First-principles data

non-crystalline In–Ga–Zn oxide with [In]:[Ga]:[Zn] = 1:2:1, O atom (of those within 4 Å) whose 1s level changes most at an O vacancy (charge 0) | LAK with a full core hole on r²SCAN geometries (remark: such values missed their lab check; a learned potential made the glass; some sites include a lasting rearrangement of the glass) | scatter (1σ) of the shift of the centroid of the O K-edge absorption (over 32 sites) 0.20 eV | shift of the centroid of the O K-edge absorption (relative to the same atom without the defect, mean over the 7 sites where it's bonded to 2 Ga and 1 Zn) -0.06 eV | shift of the centroid of the O K-edge absorption (relative to the same atom without the defect, mean over the 3 sites where it's bonded to 2 In and 1 Ga) -0.01 eV | shift of the centroid of the O K-edge absorption (relative to the same atom without the defect, mean over the 4 sites where it's bonded to 1 In and 2 Ga) -0.04 eV | shift of the centroid of the O K-edge absorption (relative to the same atom without the defect, mean over the 9 sites where it's bonded to 1 In, 1 Ga and 1 Zn) 0.14 eV | shift of the centroid of the O K-edge absorption (relative to the same atom without the defect, mean over the 3 sites where it's bonded to 1 In, 1 Ga and 2 Zn) -0.23 eV